GGA-PBEsol gives interstitial B at the Σ3 (112)[1-10] symmetric tilt grain boundary in L12 Al3Sc (0.61 solute atoms per nm²) (remark: not checked against measurements) a segregation energy at the most favorable site relative to the corresponding bulk Al3Sc site, negative if segregating of -1.16 eV.